| Formula | Case | Method | Remark | Result |
|---|---|---|---|---|
| aqueous conversion of [Mg(C5H7O2)(OH)(H2O)3] (octahedral, singlet, ligand bound by 2 carbonyl O) to [Mg(C5H7O2)(OH)(H2O)2] (trigonal bipyramidal, singlet, ligand bound by 2 carbonyl O) | balanced by liquid water; ligand, in any protonation state: acetylacetonate | LC-ωPBE-D3(BJ)/SMD//B3LYP-D4 with no outer waters | not checked against measurements | change in standard Gibbs free energy at 25 °C -1.5 kJ mol⁻¹ |
| surface reaction Ta(CH3)3(NH3)Cl2(a) → Ta(CH3)3(NH2)Cl2(a) + H(a) on the N termination of ε-TaN(10-11) | - | harmonic transition-state theory on optB88-vdW//rev-vdW-DF2 | the same calculation in rev-vdW-DF2 missed its lab check on barriers; the barrier may be far too high, as the path may not begin at the reactant's lowest pose; only an estimate, as no saddle converged; further bonds break past the saddle | log10 k_fwd (s⁻¹) at 200 °C 1.2; log10 k_fwd (s⁻¹) at 300 °C 3.4; log10 k_fwd (s⁻¹) at 400 °C 5.0 |